{"compound": "Ca2MnBr6", "space_group": "C2/m", "system": "isolated sheet, 1L nanosheet", "method": "PBEsol+SOC", "electron affinity [eV]": 4.33}
{"compound": "InSiS3", "system": "neutral Si-on-In antisite in a sheet, 30-atom cell", "method": "HSE06 hybrid DFT", "remark": "doubtful", "electron affinity [eV]": 4.53}
{"compound": "CaZnTeO5", "space_group": "C2/c", "system": "(010)-oriented surface, thickness t = 9.2 Å", "method": "BEEF-vdW", "electron affinity [eV]": 4.67}
{"compound": "Mg2ZnN2", "space_group": "I4/mmm", "system": "(110)-oriented surface, thickness t = 13.3 Å", "method": "HSE06 hybrid DFT", "electron affinity [eV]": 3.04}
{"compound": "GdP5", "space_group": "P21/m", "system": "(001)-oriented surface, thickness t = 15.5 Å", "method": "HSE06 hybrid DFT", "electron affinity [eV]": 4.67}
{"compound": "Sc2Ge2Se5", "space_group": "Cm", "system": "(010) surface, 10.9 Å film", "method": "DFT (PBEsol)", "electron affinity [eV]": 3.76}
{"compound": "Tl2SeCl2Br4", "space_group": "I4/m", "system": "(101)-oriented surface, thickness t = 5.8 Å", "method": "HSE06 hybrid DFT", "electron affinity [eV]": 4.40}
{"compound": "InAl2P2Sb", "space_group": "Imm2", "system": "(010)-oriented surface, thickness t = 12.4 Å", "method": "HSE06 hybrid DFT", "electron affinity [eV]": 4.11}
{"compound": "Ba4As2O", "space_group": "I4mm", "system": "(100) surface, 5.1 Å film", "method": "SCAN+rVV10", "electron affinity [eV]": 1.36}
{"compound": "YTlSSe", "space_group": "P63mc", "system": "(11-20)-oriented surface, thickness t = 8.0 Å", "method": "TM", "electron affinity [eV]": 2.52}
{"compound": "Zn2TaN3", "space_group": "Cmc21", "system": "(100)-oriented surface, thickness t = 9.7 Å", "method": "DFT (PBEsol)", "electron affinity [eV]": 3.61}
{"compound": "RbIrTe2", "space_group": "R-3m", "system": "(11-20) surface, 8.2 Å film", "method": "SCAN", "electron affinity [eV]": 2.96}
{"compound": "SnSSe", "space_group": "C2/m", "system": "sheet, 2 layers", "method": "r2SCAN+D3(BJ)-ATM", "electron affinity [eV]": 5.24}
{"compound": "LaHBr2", "space_group": "P63/mmc", "system": "sheet, 1 layer", "method": "r2SCAN+D3(BJ)", "electron affinity [eV]": 3.11}
{"compound": "SrMg2As2", "space_group": "P-3m1", "system": "(11-20)-oriented surface, thickness t = 4.4 Å", "method": "HSE06 hybrid DFT", "electron affinity [eV]": 2.67}
{"compound": "ZrVS4", "space_group": "Pc", "system": "(010)-oriented surface, thickness t = 12.0 Å", "method": "HSE03", "remark": "doubtful", "electron affinity [eV]": 5.77}